{"compound": "In2SeS", "space_group": "R3m", "method": "r²SCAN+rVV10", "remark": "doubtful: the cell and its end members may not have kept one structure", "enthalpy of mixing ΔH_mix from the R3m end members InSe and InS [meV per atom]": 6.326}